DFT (r2SCAN) gives La₄PdAl in P2₁/m an average net Bader charge per La atom of 0.84 e, an average net Bader charge per Pd atom of -1.79 e and an average net Bader charge per Al atom of -1.59 e.

r2SCAN+SOC predicts that Tl₂SeOF₄ in Cmcm has a VB spin splitting of 0.00 meV, a valence-band linear Rashba/Dresselhaus spin-splitting coefficient of 0.00 eV Å, a spin-splitting energy ΔE (CB) of 0.00 meV and a k-linear conduction-band spin-splitting coefficient of 0.00 eV Å.